DFT results

1. H_fcc/Ru(0001) at θ_H = 1, N atom (bonded to 2 C and Al) of intact adsorbed Al(NMe2)3, adsorbed at an areal density of 0.99/nm²: RPBE ΔSCF on r2SCAN+rVV10 geometries (remark: not checked against measurements; a bond of the surface opens; the hole is probably overscreened in this small cell) core-level N 1s binding-energy shift (relative to N bonded to 2 C and Al in gaseous Al(NMe2)3, after adding the adsorbate-free surface's work function) -1.20 eV
2. Si₀.₅Ge₀.₅(100)-(2×1):Cl with one Cl per dimer atom, N atom (in C8H24HfN4; bonded to 2 C and Hf; one of 3 alike) of reacted Hf(NMe2)4 (turned into C8H24ClHfN4 (with Cl from the slab, on Si)), adsorbed at an areal density of 0.82/nm²: HSE06 ΔSCF on r2SCAN+rVV10 geometries (remark: not checked against measurements; one random arrangement of the alloy; other products may be lower) shift of the nitrogen 1s binding energy from that of nitrogen bonded to 2 C and one Hf in tetrakis(dimethylamino)hafnium vapour -0.20 eV
3. Si₃N₄ on the polar planes of GaN, N atom (bonded to 3 Si at 1.71 to 1.77 Å; 3.6 Å from the defect's centre; 5.3 Å into the amorphous Si3N4 from the interface at the N face (000-1) of GaN) at an N vacancy (charge +1; 3.7 Å into the amorphous Si3N4 from the interface at the Ga face (0001) of GaN) in a stack: PBEsol ΔSCF on HSE06 geometries (remark: atoms' shifts narrowly missed their lab check; one small model of the interface; includes a wider rearrangement of the stack; a lower structure may be missing) N 1s BE shift vs. the same atom without the defect 0.06 eV, initial-state part of the defect-induced N 1s BE shift (same atom, with vs. without the defect) 0.01 eV, final-state component of the N 1s CLS vs. the same atom in the defect-free cell 0.05 eV
4. hexagonal germanium oxide, (Hᵢ + N(O)) complex, charge 0, atom: N with 1 H at 1.02 Å and 2 Ge at 1.81 Å, part of the defect: PBEsol ΔSCF on r2SCAN geometries (remark: such values missed their lab check) N 1s core-level shift with respect to N_O in the -1 charge state 2.52 eV
5. bare NiAl(110), N atom (bonded to 2 C and Hf, and to Al of the surface) of intact adsorbed HfCp(NMe2)3, coverage 1.08 per nm²: r2SCAN ΔSCF on r2SCAN+rVV10 geometries (remark: not checked against measurements; the hole is probably overscreened in this small cell) core-level N 1s binding-energy shift (relative to N bonded to 2 C and Hf in gaseous HfCp(NMe2)3, a mean over 3 such atoms, after adding the adsorbate-free surface's work function) 0.78 eV, final-state (screening) part of the N 1s shift (relative to N bonded to 2 C and Hf in gaseous HfCp(NMe2)3, a mean over 3 such atoms, after adding the adsorbate-free surface's work function) -1.70 eV
6. h-boron nitride (P6₃/mmc, #194), (B(N) + B(N)) complex, at the measured lattice, charge -2, atom: N with 3 B at 1.38 to 1.44 Å, 2.5 Å from the defect: HSE06 ΔSCF on r2SCAN geometries (remark: such values missed their lab check) N 1s binding energy shift with respect to the pristine bulk -2.88 eV
7. (0001)-oriented α-Al₂O₃ with its surface hydroxylated to 15.3 bridging OH per nm², N atom (in C2H7NSi; bonded to 2 C and Si; accepting an H bond from O) of the adsorbed product of the step O-H* + O-SiH(NMe2)2* → (O)2SiH(NMe2)* + HNMe2 (earlier: SiH(NMe2)3 binds at O-H and loses NMe2 as HNMe2), adsorbed at an areal density of 0.73/nm²: HSE06 ΔSCF on r2SCAN+rVV10 geometries (remark: not checked against measurements; the product may have lower forms) N 1s BE shift relative to N coordinated to 2 C and one Si in tris(dimethylamino)silane (TDMAS) vapor -1.30 eV
8. pristine rutile TiO₂(110), N atom (in C6H14N; bonded to 2 C, and to Ti of the surface) of the adsorbed product of the step SiH3(NiPr2) → SiH3* + NiPr2*, adsorbed at an areal density of 0.87/nm²: HSE06 ΔSCF on r2SCAN+rVV10 geometries (remark: not checked against measurements; the product may have lower forms) N 1s binding energy shift relative to N bonded to 2 C and Si in gas-phase SiH₃(NiPr₂) -0.31 eV
9. Si₃N₄ on the polar planes of Al₀.₂₅Ga₀.₇₅N, N atom (bonded to 2 Al at 1.84 to 1.94 Å and 2 Ga at 1.90 to 1.91 Å; 4.6 Å from the defect's centre; 1.3 Å into the Al0.25Ga0.75N from the interface at the N face (000-1) of Al0.25Ga0.75N) at an N vacancy (charge +3; 5.8 Å into the Al0.25Ga0.75N from the interface at the N face (000-1) of Al0.25Ga0.75N) in a stack: r2SCAN ΔSCF on HSE06 geometries (remark: atoms' shifts narrowly missed their lab check; one small model of the interface) N 1s BE shift vs. the same atom without the defect 1.85 eV
10. 4H-silicon carbide, (N(C) + Ga(Si)) complex, 4H polytype, charge 0, on the Si site with 4 C at 1.89 to 1.90 Å and the C site with 4 Si at 1.88 to 1.90 Å, atom: N with 3 Si at 1.85 Å and 1 Ga at 2.09 Å, part of the defect: PBEsol ΔSCF on r2SCAN geometries (remark: such values missed their lab check) N 1s core-level shift with respect to N_C in the +1 charge state -0.88 eV
11. dried amorphous SiO2, with strained, exposed Si and 1.4 free OH per nm², N atom (bonded to 2 C and Sn, and to Si of the surface; one of 2 alike) of intact adsorbed Sn(NMe2)4, coverage 0.69 per nm²: PBEsol ΔSCF on r2SCAN+rVV10 geometries (remark: not checked against measurements; one small patch, and a learned potential made the glass; the surface is metastable, as it has a lower form) N 1s core-electron binding energy shift (ΔCEBE) relative to N attached to 2 C and one Sn in gaseous Sn(N(CH3)2)4 1.63 eV
12. hydroxylated bixbyite In₂O₃(111) surface with 3.4 bridging OH groups per nm², N atom (in C12H33HfN4; bonded to 2 C and Hf; N-C 1.45 to 1.46 Å, N-Hf 2.07 Å; one of 2 alike) of reacted Hf(NEtMe)4 (turned into C12H33HfN4 (with H from the slab, on O)), adsorbed at an areal density of 0.56/nm²: PBEsol ΔSCF on r2SCAN+rVV10 geometries (remark: not checked against measurements; other products may be lower) change in N 1s binding energy from its value for N bonded to 2 C and one Hf in tetrakis(ethylmethylamido)hafnium(IV) vapour -0.56 eV
13. hydroxylated monoclinic ZrO2(-111), with 4.5 bridging OH per nm², N atom (bonded to 2 C and Zr, and to Zr of the surface; one of 2 alike) of intact adsorbed Zr(NEtMe)4, coverage 0.75 per nm²: PBEsol ΔSCF on r2SCAN+rVV10 geometries (remark: not checked against measurements; a bond of the surface opens) ΔBE(N 1s) vs. N bonded to 2 C and Zr in Zr(NEtMe)4(g) -0.44 eV
14. uncovered (110) face of tantalum, N atom (in C6H18HfN3; bonded to 2 C and Hf) of the adsorbed product of the step Hf(NMe2)4 → Hf(NMe2)3* + NMe2*, adsorbed at an areal density of 0.81/nm²: r2SCAN ΔSCF on r2SCAN+rVV10 geometries (remark: not checked against measurements; the product may have lower forms; the hole is probably overscreened in this small cell; a charge-transfer final state, so the main line may lie higher) N 1s CLS (reference: N bonded to 2 C and Hf in gaseous Hf(NMe2)4, adsorbate-free surface WF added) 0.15 eV, final-state (screening) part of the N 1s shift (relative to N bonded to 2 C and Hf in gaseous Hf(NMe2)4, after adding the adsorbate-free surface's work function) -1.72 eV
15. clean GaAs(110), N atom (in H3N2; bonded to 2 H and N, and to Ga of the surface) of the adsorbed product of the step N2H4 → NHNH2* + H* (N2H4 dissociates at a bond to H), adsorbed at an areal density of 0.74/nm²: HSE06 ΔSCF on r2SCAN+rVV10 geometries (remark: not checked against measurements; the product may have lower forms) N 1s XPS chemical shift referenced to the N atom bonded to N and 2 H in the free N₂H₄ molecule -0.67 eV
16. uncovered (111) face of iridium, N atom (in C8H24N4Ta; bonded to 2 C and Ta, and to Ir of the surface; one of 2 alike) of the adsorbed product of the step Ta(NMe2)5 → Ta(NMe2)4* + NMe2*, adsorbed at an areal density of 0.98/nm²: PBEsol ΔSCF on r2SCAN+rVV10 geometries (remark: not checked against measurements; the product may have lower forms) core-level N 1s binding-energy shift (relative to N bonded to 2 C and Ta in gaseous Ta(NMe2)5, a mean over 5 such atoms, after adding the adsorbate-free surface's work function) 1.04 eV
17. hydroxylated monoclinic HfO₂ (1̄11) facet with 2.3 terminal OH and 2.3 μ-OH groups per nm², N atom (bonded to 2 C and Hf; accepting an H bond from O; one of 2 alike) of intact adsorbed HfCp(NMe2)3, adsorbed at an areal density of 0.76/nm²: r2SCAN ΔSCF on r2SCAN+rVV10 geometries (remark: not checked against measurements) N 1s binding-energy shift relative to gas-phase HfCp(NMe2)3 (N bonded to 2 C and Hf), averaged over 3 atoms of this kind 0.26 eV, ΔE_IS(N 1s) relative to N bonded to 2 C and Hf in gaseous HfCp(NMe2)3, averaged over 3 such atoms 1.23 eV, final-state effect in the N 1s core-level binding energy shift with respect to N coordinated to 2 C and Hf in gas-phase (C5H5)Hf(NMe2)3, averaged over 3 such atoms -0.97 eV
18. AlN (aluminum nitride), (Hᵢ + Y(Al)) complex, charge +1, atom: N with 1 H at 1.02 Å, 3 Al at 1.95 to 1.98 Å and 1 Y at 2.21 Å, 1.0 Å from the defect: r2SCAN ΔSCF (remark: such values missed their lab check) N 1s binding energy shift with respect to the pristine bulk 1.97 eV, N 1s BE shift due to initial-state effects, relative to the perfect lattice 1.80 eV, final-state contribution to the N 1s core-level shift relative to the perfect crystal 0.17 eV
19. pseudomorphic Al0.25Ga0.75N on GaN(0001), N atom (bonded to 4 Ga at 1.92 to 1.97 Å; 3.2 Å from the defect's centre; 4.2 Å into the GaN from the interface at the Ga face (0001) of GaN) at an N vacancy (charge -1; 4.2 Å into the GaN from the interface at the Ga face (0001) of GaN) in a stack: HSE06 ΔSCF (remark: atoms' shifts narrowly missed their lab check; one small model of the interface; the alloy is an ordered stand-in) N 1s core-level shift relative to the mean binding energy inside defect-free GaN -0.60 eV
20. amorphous InGaZnO4 with 6.9 OH per nm², N atom (in C8H20N2OTa; bonded to C and Ta) of the adsorbed product of the step O-Ta(NtBu)(NEt2)2* + H2O → O-Ta(NtBu)(NEt2)(OH)* + HNEt2 (earlier: Ta(NtBu)(NEt2)3 binds at O-H and loses NEt2 as HNEt2), coverage 0.86 per nm²: r2SCAN ΔSCF on r2SCAN+rVV10 geometries (remark: not checked against measurements; one small patch, and a learned potential made the glass; the surface is metastable, as it has a lower form; the product may have lower forms) core-level N 1s binding-energy shift (relative to N bonded to C and Ta in gaseous Ta(NtBu)(NEt2)3) -0.73 eV, initial-state part of the N 1s shift (relative to N bonded to C and Ta in gaseous Ta(NtBu)(NEt2)3) 0.04 eV, final-state (screening) part of the N 1s shift (relative to N bonded to C and Ta in gaseous Ta(NtBu)(NEt2)3) -0.77 eV
21. uncovered (100) face of copper, N atom (in C6H18N3Sn; bonded to 2 C and Sn; one of 2 alike) of reacted Sn(NMe2)4 (split into C6H18N3Sn (on Cu) and C2H6N (on Cu)), adsorbed at an areal density of 0.99/nm²: PBEsol ΔSCF on r2SCAN+rVV10 geometries (remark: not checked against measurements; other products may be lower) Fermi-referenced nitrogen 1s binding energy plus the adsorbate-free surface's work function, minus the 1s binding energy of nitrogen bonded to 2 C and Sn in gaseous Sn(NMe2)4 -1.15 eV
22. uncovered (111) face of platinum, N atom (in C6H14NSi; bonded to 2 C and Si) of reacted SiH3(NiPr2) (split into C6H14NSi (on Pt) and 3 × H (on Pt)), adsorbed at an areal density of 0.94/nm²: PBEsol ΔSCF on r2SCAN+rVV10 geometries (remark: not checked against measurements; other products may be lower) ΔBE(N 1s) vs. N bonded to 2 C and Si in SiH₃(NiPr₂)(g) (adsorbate-free surface work function added) -0.03 eV